YIn<sub>2</sub>Ga<sub>2</sub>P<sub>5</sub> in No. 71
functional: DFT-r2SCAN
volume: 19.8 Å³/atom